Calculated properties

crystal & theory & remark & result \\
\hline
Xe(100) [Fm-3m] on a SnTe(100) [Fm-3m] substrate & r2SCAN+rVV10 & - & work of separation 0.163 J/m²; shortest distance across 4.37 Å; interface dipole -0.133 eV \\
Fm-3m ThGe(100) on Pm-3n V3Si(100) & r2SCAN+rVV10 & - & work of separation 2.74 J/m²; shortest distance across 2.52 Å; contact potential -0.399 eV \\
Au(111) on Mo-ended MoC(0001) (tungsten carbide structure) & r2SCAN+rVV10 & - & work of separation 4.06 J/m²; work of adhesion (at most twice the metal's surface energy) 2.45 J/m²; contact angle 0 degrees; spacing 2.25 Å \\
Pnna BiNbO4(010) on Cmcm Ta3N5(110) & r2SCAN+rVV10 & - & work of separation 0.968 J/m²; shortest distance across 1.93 Å; interface dipole -1.97 eV \\
SrTiO3(100) [Pm-3m] on a MoSe2(0001) [P63/mmc] substrate & r2SCAN+rVV10 & - & work of separation 0.517 J/m²; shortest distance across 2.92 Å; interface dipole 0.291 eV \\
TiN(100) [Fm-3m] on a BaZnF4(010) [Cmc21] substrate & r2SCAN+rVV10 & this method failed a lab check: work of separation & work of separation 0.467 J/m² \\
Pm-3m ZrRh3(111) on Pm-3m VIr3(111) & r2SCAN+rVV10 & - & work of separation 5.87 J/m²; shortest distance across 2.61 Å; contact potential -0.877 eV \\
CoGa3(001) [P42/mnm] on a BaNbO3(100) [Pm-3m] substrate, fit 2 & r2SCAN+rVV10 & - & work of separation 2.00 J/m²; shortest distance across 1.92 Å; contact potential 2.10 eV \\
Sn(100) [I41/amd] on an InBi(102) [P4/nmm] substrate & r2SCAN+rVV10 & - & work of separation 0.546 J/m²; shortest distance across 2.91 Å; contact potential -0.0492 eV \\
PdCoO2(0001) [R-3m] on a Bi(01-12) [R-3m] substrate, fit 2 & r2SCAN+rVV10 & - & work of separation 3.08 J/m²; shortest distance across 2.59 Å; contact potential 0.662 eV \\
BaBr2(001) [Pnma] on a MoSe2(0001) [P63/mmc] substrate & r2SCAN+rVV10 & - & work of separation 0.276 J/m²; shortest distance across 3.44 Å; interface dipole 0.200 eV \\
Ag(111) [Fm-3m] on a GaN(11-20) [P63mc] substrate & r2SCAN+rVV10 & this method failed a lab check: work of separation & work of separation 1.28 J/m² \\
P21/c Ba2TiO4(001) on P-421m BaSe3(100) & r2SCAN+rVV10 & - & work of separation 0.783 J/m²; shortest distance across 2.58 Å; interface dipole -2.42 eV \\
CdSe(100) [F-43m] on a LiRhO2(10-14) [R-3m] substrate & r2SCAN+rVV10 & - & work of separation 1.08 J/m²; shortest distance across 2.34 Å; interface dipole 0.280 eV \\
Ga2Te5(121) [I4/m] on a SrN6(001) [Fddd] substrate & r2SCAN+rVV10 & - & work of separation 0.311 J/m²; shortest distance across 2.17 Å; interface dipole 0.367 eV \\
Ag(111) on WO3(001) (monoclinic tungsten trioxide structure) & r2SCAN+rVV10 & this method failed a lab check: a work of adhesion's change between two substrates & work of separation 0.660 J/m²; work of adhesion (at most twice the metal's surface energy) 0.661 J/m²; contact angle 118 degrees \\
I4/mmm Sr3Ti2O7(001) on Pnma BaCl2(001) & r2SCAN+rVV10 & - & work of separation 0.629 J/m²; shortest distance across 2.64 Å; interface dipole -0.764 eV \\
Cu2ZnSnS4(100) [I-4] on a KTaO3(100) [Pm-3m] substrate & r2SCAN+rVV10 & - & work of separation 0.512 J/m²; shortest distance across 1.66 Å; interface dipole 2.73 eV \\
Ta(110) [Im-3m] on a ZnSe(110) [F-43m] substrate & r2SCAN+rVV10 & this method failed a lab check: work of separation & work of separation 2.25 J/m² \\
Im-3m Ta(110) on C2/c Y2MoO6(010) & r2SCAN+rVV10 & this method failed a lab check: work of separation & work of separation 2.90 J/m² \\
BaSnO3(100) [Pm-3m] on a NaYS2(10-14) [R-3m] substrate & r2SCAN+rVV10 & - & work of separation 1.93 J/m²; shortest distance across 2.47 Å; interface dipole -0.569 eV \\
Hf-ended SrHfO3(010) (orthorhombic perovskite type) covered by Tl(0001) & r2SCAN+rVV10 & this method failed a lab check: a work of adhesion's change between two substrates & work of separation 0.640 J/m²; work of adhesion (at most twice the metal's surface energy) 0.638 J/m²; contact angle 68.9 degrees \\
R-3m RbDyO2(0001) on P-4m2 InGaSb2(112) [zincblende (110)] & r2SCAN+rVV10 & - & work of separation 0.289 J/m²; shortest distance across 3.70 Å; interface dipole -2.37 eV \\
Cd2GeAs4(001) [Pnma] on a SrO(100) [Fm-3m] substrate & r2SCAN+rVV10 & - & work of separation 0.351 J/m²; shortest distance across 3.40 Å; interface dipole 0.628 eV \\